DFT results

N dangling bond (backed by two Si) near the interface of nitrided SiO2 on Si0.75Ge0.25(110) strained to Si, 0.3 Å into the amorphous SiO2 from interface 2, total charge 0, reaction: N• + H2 → N-H + H by r2SCAN+rVV10 + transition-state theory with a kT/h prefactor (remark: one path at one site in one model; the released atom ends up bonded, not free; the reactants have a lower arrangement; not checked against measurements) → log10 of the zero-point-corrected forward rate per second (at 125 °C) 6.4, log10 of the zero-point-corrected forward rate per second (at 400 °C) 9.3
a Si dangling bond (backed by three O) near the interface of SiO2 on the polar faces of 4H-SiC, 4.6 Å into the amorphous SiO2 from interface 1, the Si face, (0001), of 4H-SiC against SiO2, total charge 0, reaction: Si-H + HF → Si-F + H2 by r2SCAN + transition-state theory with a kT/h prefactor (remark: one path at one site in one model; not checked against measurements) → log10 of the zero-point-corrected forward rate per second (at 125 °C) -5.4, log10 of the zero-point-corrected forward rate per second (at 400 °C) 2.3, log10 of the zero-point-corrected reverse rate per second (at 125 °C) -21.8, log10 of the zero-point-corrected reverse rate per second (at 400 °C) -7.4
oxygen vacancy near the a-Al2O3/a-In3GaZn2O8 interface, 1.3 Å into the amorphous In3GaZn2O8 from interface 1, total charge +1, reaction: H in the O vacancy → the vacancy + H on a nearby anion by HISS + transition-state theory with a kT/h prefactor (remark: one path at one site in one model; not checked against measurements) → log10 of the zero-point-corrected forward rate per second (at 125 °C) -6.4, log10 of the zero-point-corrected forward rate per second (at 400 °C) 1.7, log10 of the zero-point-corrected reverse rate per second (at 125 °C) 0.8, log10 of the zero-point-corrected reverse rate per second (at 400 °C) 6.0
an O vacancy near the interface of HfO2/SiO2 on Si(001), 2.6 Å into the amorphous SiO2 from interface 1, the upper (001) face of Si against SiO2, total charge 0, reaction: among the atoms of Si-Si + HF, a step that breaks F-H and forms Hf-O, O-Hf, Si-H and Si-F by r2SCAN+rVV10 + transition-state theory with a kT/h prefactor (remark: one path at one site in one model; a more direct path may be much lower; the reactants have a lower arrangement; not checked against measurements) → log10 of the zero-point-corrected forward rate per second (at 125 °C) 5.7, log10 of the zero-point-corrected forward rate per second (at 400 °C) 8.9
oxygen vacancy near the a-HfO2/a-SiO2 interface, 0.3 Å into the amorphous HfO2 from interface 1, total charge +1, reaction: H in the O vacancy → the vacancy + H on a nearby anion by HSE06 + transition-state theory with a kT/h prefactor (remark: one path at one site in one model; not checked against measurements) → log10 of the zero-point-corrected forward rate per second (at 125 °C) -12.5, log10 of the zero-point-corrected forward rate per second (at 400 °C) -1.9
a Si dangling bond (backed by three Si) near the interface of Si2N2O on Si(001), 1.0 Å into the Si from interface 2, total charge -1, reaction: Si-H + H in a bond of the channel → bare Si + H2 by r2SCAN + transition-state theory with a kT/h prefactor (remark: one path at one site in one model; the bonds that change differ from those named; the same calculation in HSE06 missed its lab check) → log10 of the zero-point-corrected forward rate per second (at 125 °C) -11.5, log10 of the zero-point-corrected forward rate per second (at 400 °C) -1.3
Si dangling bond with two Ge back bonds and one Si back bond near the interface between a HfO2/SiO2 stack and Si0.75Ge0.25(001) strained to the Si lattice constant, 0.6 Å into the Si0.75Ge0.25 from interface 4, the lower (001) face of Si0.75Ge0.25 against SiO2, total charge 0, reaction: Si-H + NH3 → Si-NH2 + H2 by r2SCAN+rVV10 + transition-state theory with a kT/h prefactor (remark: one path at one site in one model; the bonds that change differ from those named; an end point may not be fully relaxed; more than one step, with one saddle converged; not checked against measurements) → log10 of the zero-point-corrected forward rate per second (at 125 °C) 0.1, log10 of the zero-point-corrected forward rate per second (at 400 °C) 5.6
oxygen vacancy near the a-HfO2/a-InGaZnO4 interface, 0.1 Å into the amorphous InGaZnO4 from interface 2, total charge +2, reaction: H in the O vacancy + H on a nearby anion → the vacancy + H2 by r2SCAN + transition-state theory with a kT/h prefactor (remark: one path at one site in one model; the reactants have a lower arrangement; not checked against measurements) → log10 of the zero-point-corrected forward rate per second (at 125 °C) 5.6, log10 of the zero-point-corrected forward rate per second (at 400 °C) 8.8
O vacancy in the vicinity of the a-InGaZnO4/a-SiO2 interface (model no. 2), 0.4 Å into the amorphous SiO2 from interface 1, total charge +2, reaction: H in the O vacancy + H on a nearby anion → the vacancy + H2 by HISS + transition-state theory with a kT/h prefactor (remark: one path at one site in one model; not checked against measurements) → log10 of the zero-point-corrected forward rate per second (at 125 °C) -9.7, log10 of the zero-point-corrected forward rate per second (at 400 °C) -0.2
dangling bond of Ge3≡Ge• type near the Ge(001)/GeO2 interface, 1.5 Å into the Ge from interface 2, total charge +1, reaction: Ge-H → bare Ge + H in a nearby bond by HISS + transition-state theory with a kT/h prefactor (remark: one path at one site in one model; a carrier stays in the bands, so the reacting atoms have another charge; not checked against measurements) → log10 of the zero-point-corrected forward rate per second (at 125 °C) -15.6, log10 of the zero-point-corrected forward rate per second (at 400 °C) -3.7, log10 of the zero-point-corrected reverse rate per second (at 125 °C) 4.3, log10 of the zero-point-corrected reverse rate per second (at 400 °C) 8.0
SiO2 on Si(001), Si dangling bond (backed by three Si, a model of the Pb1 centre) near the interface, 0.6 Å into the Si from interface 2, total charge 0, reaction: Si• + H2 → Si-H + H by HSE06 + transition-state theory with a kT/h prefactor (remark: one path at one site in one model; this method missed its lab check) → log10 of the zero-point-corrected forward rate per second (at 125 °C) 1.4, log10 of the zero-point-corrected forward rate per second (at 400 °C) 6.3
a regular Ga-O bond near the interface of amorphous Al2O3 on amorphous InGaZnO4, 1.1 Å into the amorphous InGaZnO4 from interface 2, total charge 0, reaction: Ga-O + H2 → Ga-H + H-O by RPBE + transition-state theory with a kT/h prefactor (remark: one path at one site in one model; may include a change elsewhere in the stack; the bonds that change differ from those named; not checked against measurements) → log10 of the zero-point-corrected forward rate per second (at 125 °C) 5.0, log10 of the zero-point-corrected forward rate per second (at 400 °C) 8.5